First-principles data

MS-B86bl gives NbBC in P-6m2, #187 a volume of 9 Å³/atom. MACE-MPA-0 (machine-learned potential) predicts that HgCuO2 in C2/m, #12 has a volume of 15 Å³/atom. LDA gives ordered CuI0.5Cl0.5 in P-4m2, #115 a volume of 22 Å³/atom. r2SCAN+rVV10 gives IrRu3 in P63/mmc, #194 a volume of 14 Å³/atom. PBEsol gives GaIn2Zr3 in P4/mmm, #123 a volume of 20 Å³/atom. PBEsol predicts that CsKCdPbO4 in P2/m has a volume of 17 Å³/atom. r2SCAN gives Pb6Se3STe2 in C2 a volume of 31 Å³/atom. rVV10 predicts that BaSeS in Cmcm, #63 has a volume of 31 Å³/atom.